Calculated properties

compound	symmetry	system	method	remark	substitution energy [eV]
rubidium barium bromide RbBaBr₃	No. 59	Rb-site Ca (CaRb), 1 in 6	DFT (PBEsol)	-	0.92
YAgSSe	P21	P substituting for Se, 1 in 8	SevenNet-l3i5 (machine-learned potential)	-	1.62
TiSTe	No. 10	Te-site Se (SeTe), 1 in 8	r²SCAN+D3(BJ)	-	-0.67
3R-MoS₂	No. 160	Mo-site Ge (GeMo), 1 in 16	MS1	doubtful: it includes the strain energy of another functional's geometry	5.12
L12 CrNi₃	No. 221	Cr-site Mo (MoCr), 1 in 8	optB88-vdW	doubtful: it includes the strain energy of another functional's geometry	-0.06
zircon (ZrSiO₄)	-	Si-site As (AsSi), 1 in 6	DFT (LDA)	doubtful: it includes the strain energy of another functional's geometry	7.85
gold silver fluoride AuAgF₆	No. 149	Ag-site Pd (PdAg), 1 in 6	DFT (PBEsol)	doubtful	0.34
iron aluminum silicide Fe₃Al₂Si₃	No. 2	Al-site Sn (SnAl) (15-fold site), 1 in 8	DFT (LDA)	doubtful: it includes the strain energy of another functional's geometry	1.78
Nb₂W₂S₅Se₃	No. 6	Se-site Sb (SbSe) (site 1 of 3), 1 in 6	rVV10	-	1.88
Ag₂PO₄	No. 70	P-site S (SP), 1 in 6	AM05	doubtful: it includes the strain energy of another functional's geometry	2.47
CuBC₄N₄	No. 215	Cu-site Mn (MnCu), 1 in 4	DFT (LDA)	doubtful: it includes the strain energy of another functional's geometry	0.48
TiPdZn₂ intermetallic	No. 216	Pd-site Cu (CuPd), 1 in 8	DFT (LDA)	doubtful: it includes the strain energy of another functional's geometry	0.90
tantalum tungsten molybdenum selenide TaWMo₂Se₈	No. 44	Mo-site Al (AlMo), 1 in 4	rev-vdW-DF2	doubtful: it includes the strain energy of another functional's geometry	2.45
hafnium ruthenium boride Hf₂Ru₆B	No. 225	B-site C (CB), 1 in 4	vdW-DF2	-	0.41
indium nitride InN	-	In-site P (PIn), 1 in 24	vdW-DF-cx	doubtful: it includes the strain energy of another functional's geometry	-0.29
HfRh₂Ga intermetallic	No. 123	Rh-site Pd (PdRh), 1 in 16	MACE-MPA-0 (machine-learned potential)	-	0.60
Pt3Ge2	Cmcm	As substituting for Ge (7-fold site), 1 in 12	r²SCAN+SOC	doubtful: it includes the strain energy of another functional's geometry	0.53
fergusonite LaNbO₄	No. 15	Nb-site Ag (AgNb), 1 in 4	SCAN+rVV10	doubtful: it includes the strain energy of another functional's geometry	13.34
calcium scandium gold selenide CaScAuSe₃	No. 11	Ca-site K (KCa), 1 in 4	DFT (r2SCAN)	-	1.73
InGaPAs	No. 115	P-site Se (SeP) (next to 4 In), 1 in 8	hybrid DFT (HSE06)	doubtful: it includes the strain energy of another functional's geometry	0.48
potassium lanthanum titanium oxide KLaTi₂O₆	No. 123	O-site N (NO) (site 3 of 3), 1 in 24	vdW-DF	doubtful: it includes the strain energy of another functional's geometry	5.10
hexagonal La₂O₃	No. 164	O-site Se (SeO) (4-fold site), 1 in 27	MACE-MPA-0+D3(BJ) (machine-learned potential)	-	5.01
yttrium ruthenium gallium boride YRu₂Ga₂B	No. 123	Ru-site Cu (CuRu), 1 in 8	DFT (PBEsol)	-	1.39
niobium germanide NbGe₂	No. 153	Nb-site Mo (MoNb), 1 in 9	DFT (r2SCAN)	-	0.86
Co5NiAg2	Cm	In substituting for Ag (next to 2 Ag and 11 Co), 1 in 6	DFT (PBEsol)	-	-0.61
cesium palladium sulfide Cs₂PdS₂	No. 71	S-site P (PS), 1 in 14	MACE-MPA-0 (machine-learned potential)	-	1.21
tungsten ruthenium boride WRuB₄	No. 187	W-site Hf (HfW), 1 in 4	DFT (PBEsol)	-	1.04
KC	I41/acd	P substituting for C, 1 in 16	N12	doubtful: it includes the strain energy of another functional's geometry	0.81
potassium lanthanum sulfide KLaS₂	No. 166	La-site Ti (TiLa), 1 in 7	DFT (PBEsol)	-	3.06
Cu2CdSiS4	Pmn21	Cl substituting for S (site 1 of 3), 1 in 16	MACE-MPA-0 (machine-learned potential)	-	0.18
Ga4BAs5	I-4	Ge substituting for As (next to 4 Ga), 1 in 15	rVV10	doubtful: it includes the strain energy of another functional's geometry	1.10
GeS2	Fdd2	V substituting for Ge (site 1 of 2), 1 in 12	DFT (r2SCAN)	doubtful: it relaxed to a cell whose proportions differ from the given one's by over 8%	-1.05